Calculated properties

isolated Cd⁰–Au⁰ atom pair, lowest electronic state found, relative to the separate atoms
functional: scalar-relativistic MP2
remark: not checked against measurements
interatomic potential energy U(r) at r = 0.9 Å: 486.7 eV
interatomic potential energy U(r) at r = 1 Å: 310.6 eV
interatomic potential energy U(r) at r = 1.1 Å: 201.1 eV
interatomic potential energy U(r) at r = 1.2 Å: 131.6 eV
interatomic potential energy U(r) at r = 1.3 Å: 86.38 eV
interatomic potential energy U(r) at r = 1.4 Å: 56.32 eV